* Mg2AgAlSe4 (I-42m), +2.4% biaxial strain in the (001) plane, other dimensions held: TPSS energy relative to the unstrained structure 9.410 meV atom⁻¹, half-trace of the in-plane stress tensor (compression negative) 2.321 GPa
* monoclinic GaTe (C2/m), +4.5% uniaxial strain along [010], other dimensions held: r²SCAN+D3(BJ) energy relative to the unstrained structure 13.84 meV atom⁻¹, uniaxial stress (tension positive) 3.062 GPa
* GeC (R-3m), -0.5% biaxial strain in the (0001) plane: PET-OMat-S (machine-learned potential) energy relative to the unstrained structure 0.853 meV atom⁻¹, half-trace of the in-plane stress tensor (compression negative) -2.222 GPa
* hexagonal Nb2ZnC (P6_3/mmc), (10-10) plane strained biaxially by +2%, remaining dimensions unchanged: PET-OMat-S (machine-learned potential) energy relative to the unstrained structure 11.32 meV atom⁻¹, half-trace of the in-plane stress tensor (compression negative) 5.775 GPa
* L12 MnNi3 (Pm-3m), +2% uniaxial strain along [001]: PET-OMat-S (machine-learned potential) energy relative to the unstrained structure 2.004 meV atom⁻¹, uniaxial stress (tension positive) 2.953 GPa
* Ti2ZnGe3 (Amm2), -2% biaxial strain in the (100) plane: PET-OMAD-S (machine-learned potential) energy relative to the unstrained structure 7.690 meV atom⁻¹, half-trace of the in-plane stress tensor (compression negative) -4.118 GPa
* tetragonal TiGeO4 (I-4m2), +1% (001) biaxial strain: DFT-r2SCAN energy relative to the unstrained structure 1.905 meV atom⁻¹, half-trace of the in-plane stress tensor (compression negative) 3.058 GPa
* α-AgGaO2, +2% strain along [11-20], no Poisson relaxation: DFT-r2SCAN energy relative to the unstrained structure 3.665 meV atom⁻¹, uniaxial stress (tension positive) 4.775 GPa
* Ag5Al (P4/mmm), -1.5% uniaxial strain along [100]: EAM (force field) energy relative to the unstrained structure 1.150 meV atom⁻¹, uniaxial stress (tension positive) -1.511 GPa
* Ga2Al2N3P (P3m1), +1.6% biaxial strain in the (0001) plane, other dimensions held: PET-OMat-S (machine-learned potential) energy relative to the unstrained structure 6.250 meV atom⁻¹, half-trace of the in-plane stress tensor (compression negative) 4.658 GPa
* rhombohedral B2AsSb (R3m), +1.5% uniaxial deformation along [1-100]: PET-MAD-S 1.6 (machine-learned potential) energy relative to the unstrained structure 2.217 meV atom⁻¹, uniaxial stress (tension positive) 3.182 GPa
* trigonal ordered AlP0.5As0.5 (P3m1), -1.5% uniaxial deformation along [0001]: DFT-r2SCAN energy relative to the unstrained structure 2.445 meV atom⁻¹, uniaxial stress (tension positive) -2.425 GPa
* orthorhombic SnSTe (I2_12_12_1), -1% uniaxial deformation along [100]: r²SCAN+D3(BJ)+SOC energy relative to the unstrained structure 0.220 meV atom⁻¹, uniaxial stress (tension positive) -0.209 GPa
* rhombohedral ordered CdS0.25Se0.75 (R3m), -1% (0001) biaxial strain: DFT-PBEsol energy relative to the unstrained structure 1.517 meV atom⁻¹, half-trace of the in-plane stress tensor (compression negative) -0.897 GPa
* rhombohedral Ga2Al5P4Sb3 (R3m), +1.5% (11-20) biaxial strain: DFT-PBEsol energy relative to the unstrained structure 4.354 meV atom⁻¹, half-trace of the in-plane stress tensor (compression negative) 2.000 GPa
* Mg2La2Pd (I4/mmm), +3% biaxial strain in the (001) plane: DFT-HSE06 energy relative to the unstrained structure 8.808 meV atom⁻¹, half-trace of the in-plane stress tensor (compression negative) 1.791 GPa
* Mg3Zn4O7 (R3m), +2% biaxial strain in the (0001) plane: DFT-PBEsol energy relative to the unstrained structure 7.266 meV atom⁻¹, half-trace of the in-plane stress tensor (compression negative) 4.846 GPa
* chalcopyrite ZnSnAs2, -2.4% strain along [001], no Poisson relaxation: DFT-PBEsol energy relative to the unstrained structure 4.115 meV atom⁻¹, uniaxial stress (tension positive) -2.239 GPa
* monoclinic Cu2ZnSiS4 (Pc), (001) plane strained biaxially by +1.5%, remaining dimensions unchanged: PET-MAD-S 1.6+D3(BJ) (machine-learned potential) energy relative to the unstrained structure 4.855 meV atom⁻¹, half-trace of the in-plane stress tensor (compression negative) 2.826 GPa
* orthorhombic YSF (Pnma), -3% (001) biaxial strain: DFT-PBEsol energy relative to the unstrained structure 13.55 meV atom⁻¹, half-trace of the in-plane stress tensor (compression negative) -3.843 GPa
* rhombohedral CsSbCl6 (R-3), -2.4% (0001) biaxial strain: DFT-PBEsol energy relative to the unstrained structure 1.887 meV atom⁻¹, half-trace of the in-plane stress tensor (compression negative) -0.467 GPa
* rhombohedral CdZn3S3Se (R3m), shear strain of +4.5% between the [0001] and [11-20] directions: DFT-r2SCAN energy relative to the unstrained structure 3.104 meV atom⁻¹, shear stress 1.016 GPa
* zinc-blende BeS (F-43m), +2% uniaxial strain along [110]: DFT (LDA) energy relative to the unstrained structure 2.775 meV atom⁻¹, uniaxial stress (tension positive) 3.333 GPa
* Zn2SnSiO6 (R3), +2.4% biaxial strain in the (11-20) plane: r²SCAN+rVV10 energy relative to the unstrained structure 12.92 meV atom⁻¹, half-trace of the in-plane stress tensor (compression negative) 8.566 GPa